First-principles data

When the gas-phase abstraction Ir(MeCp)(chd) + CH3 → Ir(cyclo[CH2CHCHCHCHCH])(MeCp) + CH4 (chd: 1,3-cyclohexadiene) is calculated with ωB97M-V//ωB97X-D3(BJ) (remark: this method missed its lab check on transition metals' reaction enthalpies), the reaction enthalpy at 298 K is -62.5 kJ/mol, the Gibbs energy of reaction at 100 °C and 1 bar is -62.6 kJ/mol, the Gibbs energy of reaction at 200 °C and 1 bar is -62.7 kJ/mol, the Gibbs energy of reaction at 300 °C and 1 bar is -62.8 kJ/mol and the Gibbs energy of reaction at 400 °C and 1 bar is -62.8 kJ/mol.
We ran PBEsol on HSE06 geometries on a pair made of Al at the Si position and a missing N atom in beta-silicon nitride (charge -1, spin 1/2, on the N site with 3 Si at a mean 1.73 Å, about Cs symmetry, nucleus: N with 3 Si at 1.72 to 1.76 Å, 1.76 Å from the atom with the most spin, mean of 2 alike) and found that its isotropic ¹⁴N hyperfine coupling a is 15.0 MHz, its axial ¹⁴N hyperfine coupling b (A∥ = a + 2b) is 1.96 MHz, its quadrupole coupling eQVzz/h of ¹⁴N is -2.14 MHz and its net spin on the atom (in its Voronoi cell) is 0.042 electrons.
When gaseous ZrCl3(O2CH) is calculated with PBE0-D3(BJ), the dipole moment is 2.96 D, the HOMO energy is -9.28 eV, the computed HOMO-LUMO gap is 6.61 eV, the zero-point energy is 72.2 kJ/mol, the standard entropy at 298 K is 418 J/(mol K) and the harmonic wavenumber of the strongest infrared band is 1599 cm-1.
When an I atom (in I2Si; bonded to Si, and to Si of the surface; one of 2 alike) of reacted SiI4 (split into I2Si (on Si) and 2 × I (on Si)) on bare Si(100), with buckled dimers (p(2×2)) (coverage 0.85 per nm²) is calculated with r2SCAN on r2SCAN+rVV10 geometries (remark: other products may be lower), the Bader charge of I (ground state) is -0.38 e, the Bader charge of I (with the core hole, counting its charge) is 0.10 e and the adsorbate's gain of Bader electrons with the core hole (which overstates the charge transfer) is 0.38.
We ran LAK ΔSCF on r2SCAN geometries on a Hf atom (bonded to 7 O at 2.06 to 2.34 Å and 1 N at 2.75 Å; bonded to the added N; 3.4 Å into the amorphous HfO2 from the electrode's outer plane) at N on O's site (2.1 Å into the amorphous HfO2 from the electrode's outer plane) in a stack of amorphous HfO2 sandwiched between TiN(001) electrodes with 5.2 additional O atoms/nm² (remark: atoms' shifts narrowly missed their lab check; one small model of the interface; the stack has a lower, rebuilt form; the shift's zero is unsure by a few tenths of an eV; the frozen core made Hf's shifts 21% too large in test molecules) and found that its core-level Hf 4f binding-energy shift (relative to the mean line 3 to 5.5 Å from the metal in the amorphous HfO2 without the defect) is 0.54 eV.
We ran r2SCAN+rVV10 on one CH4 molecule in OSG (SiCOH) with a Si-CH2-Si to Si-O-Si ratio of 1:3 (Si32C16O48H32 cell) (at the bottleneck in one periodic cell, closest contact 1.97 Å between H of the gas and H of the glass, opening centred 1.63 Å from the nearest atom of the undisturbed structure) (remark: the glass is a bond-switching model; one of the path's saddles is unconfirmed, so the barrier may be too low) and found that its length of the hop over the barrier is 4.6 Å, its largest net move of an atom of the glass in the hop over the barrier is 0.3 Å, its barrier of that single hop from its shallower side (at coarser settings) is 0.12 eV and its barrier of that single hop from its deeper side (at coarser settings) is 0.65 eV.
We ran DFT (r2SCAN) on a Ga atom (neighbours O at 1.80, 1.81 and 1.85 Å; nearest metal In at 2.99 Å; 2.04 Å from the defect) at an O vacancy (charge +1; the missing O was bonded to 3 In and 1 Ga; nearest metals In at 1.8 Å, Ga at 2.0 Å, In at 2.5 Å, In at 2.6 Å and Zn at 3.2 Å) in low-density non-crystalline InGaZnO4 (mass density 5.53 g/cm³) (remark: a learned potential made the glass; this form is never the stable one in HSE06) and found that its net s spin on the atom (in its PAW sphere) is 0.033 electrons, its net p spin on the atom (in its PAW sphere) is 0.059 electrons and its net d spin on the atom (in its PAW sphere) is 0.015 electrons.
When the reaction NH3(g) → NH2* + H* (dissociative adsorption; NH2 goes to the Si atom and H to the C atom) at two bonded surface atoms (bare Si and bare C) on otherwise H-covered 4H-SiC(11-20) (1.07 nm² cell) is calculated with transition-state theory on RPBE//r2SCAN+rVV10 (remark: r2SCAN+rVV10 missed its lab check on barriers), the log10 of the rate of crossing the barrier in s⁻¹ (from the gas at 1 Torr, per free site, 1600 °C) is 3.1, the log10 of the rate constant of crossing the barrier in s⁻¹ (from the adsorbed state, 1100 °C) is 11.5, the log10 of the rate constant of crossing the barrier in s⁻¹ (from the adsorbed state, 1350 °C) is 11.7 and the log10 of the rate constant of crossing the barrier in s⁻¹ (from the adsorbed state, 1600 °C) is 11.9.
When an O atom (bonded to 1 In and 2 Ga; 2.76 Å from the defect) at an O vacancy holding one H (charge +1; as H on metal; the missing O was bonded to 1 In, 2 Ga and 1 Zn; nearest metals Zn at 1.9 Å, In at 2.0 Å, Ga at 2.4 Å, Ga at 2.9 Å and Ga at 3.2 Å) in amorphous 1:2:1 indium-gallium-zinc oxide is calculated with DFT (r2SCAN) (remark: such values missed their lab check; a learned potential made the glass; includes a lasting rearrangement of the glass), the quadrupole coupling C_Q of ¹⁷O is 5.41 MHz and the field-gradient asymmetry η is 0.34.
We ran PBEsol on HSE06 geometries on a pair made of Mg at the Hf position and N at the O position in m-hafnium oxide (charge +2, spin 1/2, on the O site with 3 Hf at a mean 2.08 Å, about C1 symmetry, nucleus: N with 2 O at 1.31 to 1.36 Å, 1 Mg at 2.03 Å and 1 Hf at 2.61 Å, part of the defect and with the most spin) and found that its isotropic ¹⁴N hyperfine coupling a is 14.6 MHz, its axial ¹⁴N hyperfine coupling b (A∥ = a + 2b) is 29.8 MHz, its quadrupole coupling eQVzz/h of ¹⁴N is 4.74 MHz and its net spin on the atom (in its Voronoi cell) is 0.499 electrons.
When Mo-site Ti in free-standing 2H-MoSe2 single layer is calculated with dielectric-dependent range-separated hybrid r2SCAN, the most stable charge with Fermi level in mid gap is -1 e, the highest stable charge is 1 e and the lowest stable charge is -2 e.
We ran DD-PBE0 on r2SCAN geometries on an Mn atom inserted into amorphous SiO2 (net charge 0, mean of per-cell minimum-energy sites) (remark: not checked against measurements; a learned potential made the glass) and found that its solution energy (against a free Mn atom) is -0.19 eV.
We ran r2SCAN+rVV10//rev-vdW-DF2 on SiClF2(a) → SiF2(a) + Cl(a) on the Si-terminated (10-12) face of NbSi2 (remark: the same calculation in rev-vdW-DF2 missed its lab check) and found that its activation barrier from the adsorbed reactant is 0.17 eV.
We ran PBEsol on r2SCAN+rVV10 geometries on rutile TiO2 with 2 Al for Ti and 2 Ta for Ti in 8 formula units (lowest arrangement found, stress-free, space group Imma, the ideal rutile cell's axes a ≤ b) (remark: not checked against measurements) and found that its mean Born effective charge of Ti along a is 5.20 e, its mean Born effective charge of Ti along b is 5.20 e, its mean Born effective charge of Ti along c is 7.36 e, its mean Born effective charge of Al along a is 3.52 e, its mean Born effective charge of Al along b is 3.52 e and its mean Born effective charge of Al along c is 3.80 e.
When the etch step (*O)3SiF + HF(g) + iPrOH(g) → (*O)2SiF2 + *OH + CH3(CH(CH3)(OH))(g) (HF breaking the Si-O back bond, with iPrOH as the proton's relay) on hydroxylated (101) face of α-cristobalite (SiO2) bearing 4.9 Q³ silanols per nm² (1.63 nm² supercell) is calculated with HSE06-D3(BJ)//r2SCAN+rVV10, the lowest unoccupied level of the slab (after the step, with any gaseous product gone, relative to vacuum) is -1.54 eV.
When gaseous C3H8 (name: propane) is calculated with CCSD(T)//ωB97X-D3(BJ), the vertical ionization energy is 12.12 eV and the adiabatic ionization energy is 10.84 eV.
We ran transition-state theory on rev-vdW-DF2//r2SCAN+rVV10 on the reaction MoO2Br2 → MoO2Br* + Br* at a full inhibitor layer of butanethiol (bound by BuSH → C4H9S* + ½ H2; 5.6 per nm²) on clean (100) surface of TiN (A = 1.78 nm², P = 10 Pa) (remark: not checked against measurements; from a constrained structure, not a true saddle; other bonds change too; the inhibitors move aside, over an unknown barrier; the reference layer relaxed to a lower form; the top may be a constrained point on the way into the layer; with estimated vibrations) and found that its Arrhenius activation energy of the reaction from the adsorbed state (400 °C) is 1.65 eV, its log10 of the rate constant of the reaction from the adsorbed state in s⁻¹ (400 °C) is 0.3, its log10 of the reverse rate constant in s⁻¹ (400 °C) is -1.7 and its log10 of the forward rate per site in s⁻¹, ignoring the reverse reaction (400 °C) is -11.2.
We ran optB88-vdW//rev-vdW-DF2 on CH3C(CH2)CH3 adsorbed on the Mo (321) facet (remark: the same calculation in rev-vdW-DF2 missed its lab check on binding energies) and found that its harmonic free energy of adsorption at 10 Pa (200 °C) is -0.43 eV, its harmonic free energy of adsorption at 10 Pa (300 °C) is -0.18 eV and its harmonic free energy of adsorption at 10 Pa (400 °C) is 0.08 eV.
When polar orthorhombic (Pca21) Hf0.5Zr0.5O2 with Sn on 6.25% of the cation sites ((111) film at 0% biaxial strain, one quasi-random Hf15Zr15Sn2O64 cell, single domain, axis 1 the long one and 3 along the polarization as counted from fluorite) is calculated with r2SCAN+rVV10 (remark: not checked against measurements), the elastic constant C44 is 93 GPa, the elastic constant C55 is 88 GPa and the elastic constant C66 is 131 GPa.
We ran r2SCAN+rVV10//rev-vdW-DF2 on Al(N(CH3)2)2(iPr-amd) adsorbed on Al-terminated θ-CuAl2(001) (iPr-amd: N,N'-diisopropylacetamidinate) (remark: the same calculation in rev-vdW-DF2 missed its lab check) and found that its adsorption energy (negative if bound) is -2.43 eV and its formation energy (against Al(s), CH4(g), NH3(g) and H2(g)) is 7.71 eV.
We ran rev-vdW-DF2 on Sb in place of one Cu atom 5.4 Å below the Cu(100) surface (remark: this method missed its lab check on pure metals) and found that its substitution energy (Sb taken from gaseous SbH3 minus 3/2 H2, Cu returned to solid Cu) is -0.86 eV.
We ran harmonic transition-state theory on optB88-vdW//rev-vdW-DF2 on the H-transfer step from adsorbed CH3N(CH2)NH2 to the Rh(111) surface, CH3N(CH2)NH2* → CH3N(CH)NH2* + H* (remark: the same calculation in rev-vdW-DF2 missed its lab check on barriers) and found that its log10 of the forward rate constant in s⁻¹ (200 °C) is 6.9, its log10 of the forward rate constant in s⁻¹ (300 °C) is 8.0, its log10 of the forward rate constant in s⁻¹ (400 °C) is 8.8 and its log10 of the backward rate constant in s⁻¹ (300 °C, per site at unit coverages) is 7.0.
When the gas-phase reaction CH4 → CH3 + H is calculated with r2SCAN+rVV10//PBE0-D3(BJ), the reaction enthalpy at 298 K is 419.1 kJ/mol.
We ran HSE06 ΔSCF on r2SCAN+rVV10 geometries on an O atom (in MoO2; bonded to Mo) of the adsorbed product of the step MoO2Cl* → MoO2* + Cl* (earlier: MoO2Cl2 dissociates at its bond to Cl) on bare anatase TiO2(101) (coverage 0.86 per nm²) (remark: its lab check passed, but had no case like this; the product may have lower forms) and found that its core-level O 1s binding energy (from the vacuum level of the adsorbate-free surface, calibrated to one measured line) is 536.17 eV and its core-level O 1s binding-energy shift (relative to the substrate's own line) is 0.53 eV.
We ran HSE06 on r2SCAN geometries on an O atom (bonded to 2 In and 2 Ga; 3.06 Å from the defect) at an O vacancy (charge +2; the missing O was bonded to 2 In and 2 Ga; nearest metals Ga at 2.0 Å, In at 2.4 Å, In at 3.0 Å, Ga at 3.1 Å and In at 3.3 Å) in amorphous In-Ga-O with In:Ga = 1:5 (remark: such values missed their lab check; a learned potential made the glass; includes a lasting rearrangement of the glass) and found that its quadrupole coupling C_Q of ¹⁷O is 2.22 MHz.
We ran HSE06 on r2SCAN geometries on an O atom (bonded to 2 In and 1 Zn at 1.88 to 2.07 Å) in amorphous In-Ga-Zn oxide (In:Ga:Zn = 2:1:1) (defect-free, quenched sample 5) (remark: such values missed their lab check; a learned potential made the glass) and found that its quadrupole coupling C_Q of ¹⁷O is 5.02 MHz.
When the second transition state in the aqueous cleavage of the Ge-H bond of Ge(OH)3-H by OH⁻ (3 further explicit waters, etchant at 1 mol/L, associative path; at this point: Ge-H breaks) is calculated with ωB97M-V/SMD//B3LYP-D4, the Ge-H Wiberg bond order (bond to the leaving group) is 0.12, the intrinsic atomic orbital charge on the central Ge is 1.71 e and the intrinsic atomic orbital charge on the leaving H is -0.44 e.
When a Zn atom (bonded to 3 O at 1.82 to 1.93 Å) in amorphous Ga-Zn-O with Ga:Zn = 1:5 (defect-free, melt-quenched sample 2) is calculated with DFT (r2SCAN) (remark: such values missed their lab check; a learned potential made the glass), the quadrupole coupling C_Q of ⁶⁷Zn is 53.8 MHz and the field-gradient asymmetry η is 0.54.
When the reaction CH3C(C)CCH3* + O* → CH3C(C)CCH2* + OH* on Ru(0001) is calculated with harmonic transition-state theory on r2SCAN+rVV10//rev-vdW-DF2 (remark: the same calculation in rev-vdW-DF2 missed its lab check on barriers), the log10 of the forward rate constant in s⁻¹ (200 °C, per site at unit coverages) is -1.3, the log10 of the forward rate constant in s⁻¹ (300 °C, per site at unit coverages) is 1.1, the log10 of the forward rate constant in s⁻¹ (400 °C, per site at unit coverages) is 2.9 and the log10 of the backward rate constant in s⁻¹ (300 °C, per site at unit coverages) is 4.9.
We ran ωB97M-V//ωB97X-D3(BJ) on gaseous MoCl2(NCMe)2⁻ (quartet, anion of: bis(acetonitrile)dichloromolybdenum) (remark: the doublet is spin-contaminated, so the true gap may differ much; a ground state's spin is unsure; the ion is at best metastable) and found that its electronic energy of the doublet relative to the quartet is 0.26 eV.
When Cl diffusion into the Al/Rh-terminated RhAl(110) surface (1.3 Cl atoms/nm², from its most stable site on the surface to that 2.15 to 4.3 Å deep) is calculated with rev-vdW-DF2 (remark: not checked against measurements; the saddle leads to a state with a displaced host atom), the rate prefactor (300 °C) is 9.2e+11 s⁻¹.
We ran r2SCAN + T-matrix and Boltzmann transport on In on C's site in C (Fd-3m) (charge +1, 2 unpaired electrons, no free-carrier scattering, 1e20 defects/cm³) (remark: this method missed its lab check on dopants that give free carriers; leaves out scattering by the defect's spin or reorientation; rough, as its spin state depends on the k-points) and found that its mean phonon-defect scattering rate (4 THz) is 21 ns⁻¹, its mean phonon-defect scattering rate (6 THz) is 650 ns⁻¹, its mean phonon-defect scattering rate (8 THz) is 100 ns⁻¹, its mean phonon-defect scattering rate (12 THz) is 210 ns⁻¹, its mean phonon-defect scattering rate (16 THz) is 190 ns⁻¹ and its mean phonon-defect scattering rate (24 THz) is 150 ns⁻¹.